Calculations on a neutral Sr-on-Ba antisite defect in hexagonal ordered Ba0.5Sr0.5Au2 (P6/mmm) (24-atom simulation cell) with r²SCAN+D4 yield a near-Fermi-level density of states (DOS, window half-width ≈ 0.4 eV) of 0.323 states/eV per atom.

With DFT (r2SCAN), we obtain for a neutral C vacancy (site 1 of 5) in trigonal TiSi3TaC5 (P3m1) (40-atom simulation cell) a near-Fermi-level density of states (DOS, window half-width ≈ 0.4 eV) of 0.185 states/eV per atom.

Calculations on cubic palladium selenide (PdSe2) (Pa-3) with rev-vdW-DF2 yield a near-Fermi-level density of states (DOS, window half-width ≈ 0.4 eV) of 0.603 states/eV per atom.

Calculations on Mn substituting for Nb (12-fold site) in Nb3B2 (P4/mbm) (2.78% Mn) with DFT (PBEsol) yield a near-Fermi-level density of states (DOS, window half-width ≈ 0.4 eV) of 0.327 states/eV per atom.

With DFT (r2SCAN), we obtain for Ge at the Si position in hexagonal scandium cobalt silicide (Sc2Co3Si) (P63/mmc) (1 out of 6) a near-Fermi-level density of states (DOS, window half-width ≈ 0.4 eV) of 0.950 states/eV per atom.

Calculations on a neutral Te vacancy (site 1 of 2) in Sc6Si2Te3Se (P-1) (36-atom cell) with DFT (r2SCAN) yield a near-Fermi-level density of states (DOS, window half-width ≈ 0.4 eV) of 0.406 states/eV per atom.

With DFT (PBEsol), we obtain for tetragonal intermetallic Zr5ScFe4Cu2 (I4/mmm) (remark: doubtful: the average over energy may be far from the value at the Fermi level itself, and can even change the other way) a near-Fermi-level density of states (DOS, window half-width ≈ 0.4 eV) of 0.773 states/eV per atom.

Calculations on Fe2CoGe (F-43m) with hybrid DFT (HSE06) (remark: doubtful: the run may have ended in a false, metastable or unconverged electronic or spin state) yield a near-Fermi-level density of states (DOS, window half-width ≈ 0.4 eV) of 0.588 states/eV per atom, a spin polarisation near the Fermi level of -60.93 % and a maximum spin magnetic moment on a single atom of 3.085 μB.

With DFT (PBEsol), we obtain for Au at the Co position in tetragonal iron cobalt hafnium silicide (FeCoHfSi2) (I-4m2) (1 out of 5) a near-Fermi-level density of states (DOS, window half-width ≈ 0.4 eV) of 0.540 states/eV per atom.

With DFT (r2SCAN), we obtain for Fe at the Co position (next to 10 Co and 2 Cu) in orthorhombic intermetallic Co5Cu (Pmn21) (5% Fe doping) a near-Fermi-level density of states (DOS, window half-width ≈ 0.4 eV) of 0.724 states/eV per atom, a spin polarisation near the Fermi level of -63.64 %, a net μ_spin per cell of 36.23 μB and a maximum spin magnetic moment on a single atom of 2.883 μB.

With r²SCAN+SOC, we obtain for Zn substituting for Cu in La2Cu2O5 (Pbam) (1 in 8) a near-Fermi-level density of states (DOS, window half-width ≈ 0.4 eV) of 0.226 states/eV per atom.

With vdW-DF3-opt2, we obtain for ScPd2Cu (P4/mmm) a near-Fermi-level density of states (DOS, window half-width ≈ 0.4 eV) of 0.427 states/eV per atom.